NaCrTiO₄ in P2₁/c, No. 14 by DFT-r2SCAN -> largest atomic magnetic moment 2.39 μ_B, magnetic polarization J 0.00 T, E(lowest non-FM order) − E(FM) -2 meV per magnetic atom
Ni₅Mn₂O₈ in Immm, No. 71 by r²SCAN+U -> largest atomic magnetic moment 4.17 μ_B, magnetic polarization J 0.47 T, E(lowest non-FM order) − E(FM) -85 meV per magnetic atom
Li₂CuSiS₄ in Pmn2₁, No. 31 by DFT-r2SCAN -> largest atomic magnetic moment 0.39 μ_B, magnetic polarization J 0.00 T, E(lowest non-FM order) − E(FM) -2 meV per magnetic atom
KTi₃Mo₁₀S₂₆ in P-6, No. 174 by DFT-r2SCAN (remark: the magnetic order is undecided) -> largest atomic magnetic moment 0.18 μ_B, magnetic polarization J 0.01 T, absolute spin polarisation at the Fermi level 93 %, E(lowest non-FM order) − E(FM) 0.0 meV per magnetic atom